Computed values

formula, space group, system, theory, remark, result
substitutional Ta on Ru sites at the RuAl(110)/O-terminated α-quartz SiO₂(0001) coincidence interface, -, "Ru replaced by a solute atom 2.5 Å from the interface, coverage one solute per 1.26 nm², 10 and 6 surface cells matched, relative rotation 0°, SiO₂ strained 1.1% and -1%", r2SCAN meta-GGA, "not checked against measurements; an idealized interface, with no sites tried inside the SiO2; the partner has distorted; may not be fully relaxed; the host has moments that may be an artifact; the interface was relaxed in a higher electronic state", segregation energy from a substitutional site in bulk RuAl (negative if bound) -2.50 eV
MgAl2O4 spinel, Fd-3m, Ti on Al's site, r2SCAN meta-GGA, -, Bader charge of the Ti atom (defect charge +1) 2.37 e; Bader charge of the Ti atom (defect charge 0) 2.00 e; Bader charge of the Ti atom (defect charge -1) 1.52 e
reaction 11/3 AlH3(N(CH3)3)(g) + 1/2 [NiCl2]2(g) → NiAl3(s) + 2/3 AlCl3(g) + 11/3 N(CH3)3(g) + 11/2 H2(g), -, -, r2SCAN+rVV10//rev-vdW-DF2, "this method missed its lab check, putting depositions too far uphill", electronic reaction energy -4.10 eV; reaction free energy with each gas at 1 bar (200 °C) -7.33 eV; reaction free energy with each gas at 1 bar (300 °C) -7.96 eV; reaction free energy with each gas at 1 bar (400 °C) -8.59 eV
"SiO₂(101) (α-cristobalite, single SiOH: 4.9 nm⁻²)", -, "C atom (in C10H26MoN3O; bonded to 3 H and C; one of 6 alike) of the adsorbed product of the step O-Mo(NtBu)2(NMe2)* + H2O → O-Mo(NtBu)(NHtBu)(NMe2)(OH)* (earlier: Mo(NtBu)2(NMe2)2 binds at O-H and loses NMe2 as HNMe2), coverage = 0.61/nm2", r2SCAN on r2SCAN+rVV10 geometries, the product may have lower forms, "Bader charge of C (ground state) 0.00 e; Bader charge of C (with the core hole, counting its charge) -1.10 e; adsorbate's gain of Bader electrons with the core hole (which overstates the charge transfer) 0.10; range of the initial-state C 1s shifts over the like atoms (highest less lowest) 0.45 eV"
InN (P63mc) with Te on 2.78% of the N sites (8.9×10²⁰ cm⁻³), -, "periodic array of neutral dopants, at the undoped r2SCAN lattice, no spin-orbit coupling", LAK on r2SCAN geometries, not checked against measurements, Fermi level above the conduction band edge 1.500 eV
reaction Al(CH3CH(CH2)CH3)(MeCp)* → Al(CH3CH(CH2)CH3)* + (MeCp)* on Al/Sc-terminated Al3Sc(111), -, -, optB88-vdW//rev-vdW-DF2, this method puts whole depositions too far uphill, reaction energy (each species adsorbed separately) -0.84 eV
HF₂⁻ attack on a MoO₂(OH)-OMoO₂OH cluster representing MoO₃ with Mo–O bond rupture in aqueous medium, -, "microsolvated by 2 extra waters, 1 mol/L etchant, metal binds the entering ligand first", PBE0-D3(BJ)/SMD//B3LYP-D4, "this method missed its lab check; the metal has fewer neighbors than in many solids, so may react far more easily than its film; the metal may hold too few waters; ωB97M-V's barriers on metals are below measured ones; forms with a further bridge, which can be much lower, were left out", "Gibbs energy barrier at 25 °C (largest rise from the reactants or any minimum reached first) 27.7 kJ/mol; log10 of the Eyring rate per bond in s⁻¹ (25 °C, 1 mol/L of etchant) 7.9"
ferroelectric LiTaO3, R3c, Fe on Ta's site, DD-RSH-CAM, a further charge may be stable; this method missed its lab check, lowest stable charge -3 e